Sn_In (next to 11 Ag and 1 In) in Ag₁₃In₃ (space group Amm2) (1 of 6 replaced) was studied in r2SCAN, where its substitutional energy equals 0.4 eV.

Within sX-LDA, NaLiCa₂Tl₂Sn₂ (space group P4̄m2) (remark: doubtful: it includes the strain energy of another functional's geometry) is found to have an enthalpy of mixing ΔH_mix from the F4̄3m end members NaCaTlSn and LiCaTlSn of -1.988 meV atom⁻¹.

Within r2SCAN, neutral Liᵢ in KAuO₂ (space group Cmcm) (supercell of 48 atoms) is found to have a maximum host-atom displacement of 0.439 Å.

Within SOGGA, Co substituting for Si (next to 4 Si) in GeSi2 (space group Pmna) (1 in 16) (remark: doubtful) is found to have a net spin magnetisation per cell of 0.104 μ_B and a largest on-site spin moment of 0.053 μ_B.

Within r2SCAN, La4Lu2IrTe2 (space group Amm2) is found to have a volume of 29 Å³/atom.

The (101̄1) surface plane of hexagonal Gd₂O₂S (5.9 Å slab) was studied in r2SCAN, where its surface energy per unit area equals 1.7 J/m².

Measurements on YNiO3 (phase not stated) find an ordered moment of 0.7 μB (for Ni, Ni4+ site, contracted octahedra, neutron diffraction). Within vdW-DF2, orthorhombic YNiO₃ is found to have a D(E) averaged from about 0.4 eV below to about 0.4 eV above EF of 0.255 states/eV per atom, a spin polarization near EF of 6.88 % and a largest on-site spin moment of 0.733 μ_B.

Within r2SCAN, the (101̄0) surface plane of Nb₆FeAs₂ (space group P6̄2m) (12.2 Å slab) is found to have an average nearest-neighbor distance of 2.565 Å, a z_max − z_min of the slab's atomic positions of 10.37 Å and a shortest nearest-neighbor distance of 2.353 Å.

Ge substituting for Si (site 4 of 4) in IrPt2PdSi4 (space group Pm) (25% Ge) was studied in LDA, where its D(E) averaged from about 0.4 eV below to about 0.4 eV above EF equals 0.251 states/eV per atom.

Sb_Sn in ScAgSn (space group P6₃mc) (1 of 12 replaced) was studied in r2SCAN, where its D(E) averaged from about 0.4 eV below to about 0.4 eV above EF equals 0.317 states/eV per atom.

The (010) surface plane of MgRuGa₂ (space group P2₁/c) (3.7 Å slab) was studied in PBEsol+DMFT, where its maximum PM-phase persistent d-shell moment equals 0.138 μ_B, its largest instantaneous d-shell magnetic moment equals 1.423 μ_B and its mass enhancement factor equals 1.119.

The (010) surface plane of FrPbBi (space group Imm2) (14.3 Å slab) was studied in HSE06, where its average nearest-neighbor distance equals 3.430 Å, its z_max − z_min of the slab's atomic positions equals 14.07 Å and its shortest nearest-neighbor distance equals 3.018 Å.

Sb_Se in CdZn₇S₇Se (space group P3m1) (1 of 4 replaced) was studied in HSE06, where its calculated largest eigenvalue gap in the neighborhood of the Fermi level equals 0.515 eV and its calculated energy of the lowest unoccupied state relative to the highest occupied state equals 0.000 eV.

Within r2SCAN, the (110) surface plane of RuNbO₄ (space group I4₁md) (4.8 Å slab) is found to have an electron affinity of 6.2 eV.

Within optB88-vdW, P_O (next to 4 La) in La₂Zr₂O₇ (space group Fd3̄m) (1 of 28 replaced) (remark: doubtful: it includes the strain energy of another functional's geometry) is found to have a substitutional energy of 10.2 eV.

A neutral Nb-on-Zr antisite in ZrNbGe2Sb2 (space group P4mm) (24-atom cell) was studied in r2SCAN, where its mean radial displacement of the defect's first coordination shell (positive outward) equals -0.036 Å and its maximum host-atom displacement equals 0.048 Å.